DFT results

non-crystalline 28.1Al2O3–28.1La2O3–34.4HfO2–9.4TiO2 (mol%)
functional: r2SCAN+rVV10
remark: a learned potential made the glass
mass density: 5.913 g/cm³
Young's modulus E: 105 GPa
mean cationic coordination number ⟨CN⟩: 5.79
average nearest-neighbor bond length: 2.183 Å
ΔE_f: -3.55 eV/atom

amorphous Ge40Ga16Sb11Te33
functional: r2SCAN+rVV10
remark: a learned potential made the glass
mass density: 5.482 g/cm³
Young's modulus E: 43.2 GPa
mean coordination number ⟨r⟩: 3.39
average nearest-neighbor bond length: 2.627 Å
ΔE_f: 0.00466 eV/atom

amorphous Sn80Si12Zn8 oxide
functional: r2SCAN with HSE06's shift
remark: a learned potential made the glass
n at 633 nm: 1.993

amorphous Si78Mg22 oxynitride with 32% N
functional: a learned potential
mass density: 2.655 g/cm³
number density of atoms: 79.74 atoms/nm³
mean cationic coordination number: 4.15

non-crystalline Ge25Ga8Te67
functional: r2SCAN
remark: a learned potential made the glass
low-frequency dielectric constant: 24.8

amorphous Ti50Si34Al16 oxide
functional: r2SCAN
remark: a learned potential made the glass
low-frequency dielectric constant: 12.1

amorphous In37Mg27Sn19W17 oxide
functional: r2SCAN
remark: a learned potential made the glass
low-frequency dielectric constant: 15.9

amorphous Sn37Al30Ga20Zn13 oxide
functional: r2SCAN+rVV10
remark: a learned potential made the glass
mass density: 5.419 g/cm³
Young's modulus E: 126 GPa
mean cationic coordination number ⟨CN⟩: 5.10
average nearest-neighbor bond length: 1.959 Å
ΔE_f: -2.19 eV/atom

non-crystalline 42.9Ta2O5–30HfO2–27.1SiO2 (mol%)
functional: r2SCAN+rVV10
remark: a learned potential made the glass
mass density: 6.755 g/cm³
Young's modulus E: 87.1 GPa
mean cationic coordination number ⟨CN⟩: 5.36
average nearest-neighbor bond length: 1.932 Å
ΔE_f: -3.12 eV/atom

non-crystalline As39Ag13Se48
functional: r2SCAN with HSE06's shift
remark: a learned potential made the glass; this method failed a lab check: Tauc gap, between like materials
calculated Tauc band gap: 1.07 eV

non-crystalline 43.9Ta2O5–56.1TiO2 (mol%)
functional: r2SCAN
remark: a learned potential made the glass
low-frequency dielectric constant: 22.0

non-crystalline Ge33Te37Se20S10
functional: r2SCAN+rVV10
remark: a learned potential made the glass
mass density: 4.731 g/cm³
Young's modulus E: 20.4 GPa
mean coordination number ⟨r⟩: 2.67
average nearest-neighbor bond length: 2.513 Å
ΔE_f: -0.0709 eV/atom

non-crystalline 73.8GeO2–2.6La2O3–23.6TeO2 (mol%)
functional: r2SCAN+rVV10
remark: a learned potential made the glass
mass density: 4.534 g/cm³
Young's modulus E: 56.9 GPa
mean cationic coordination number ⟨CN⟩: 4.27
average nearest-neighbor bond length: 1.859 Å
ΔE_f: -1.67 eV/atom

a-Si0.66Al0.22B0.12OxNy (N/(N+O) = 0.52)
functional: r2SCAN with HSE06's shift
remark: a learned potential made the glass
calculated Tauc band gap: 4.82 eV
n at 633 nm: 1.803

a-Co89Nb11
functional: r2SCAN
remark: a learned potential made the glass
mass density: 8.911 g/cm³
mean coordination number ⟨r⟩: 12.6
average nearest-neighbor bond length: 2.565 Å
ΔE_f: 0.0896 eV/atom

non-crystalline 66.7TiO2–11.1Nb2O5–22.2ZrO2 (mol%)
functional: r2SCAN+rVV10
remark: a learned potential made the glass
mass density: 4.452 g/cm³
Young's modulus E: 123 GPa
mean cationic coordination number ⟨CN⟩: 5.86
average nearest-neighbor bond length: 1.997 Å
ΔE_f: -3.27 eV/atom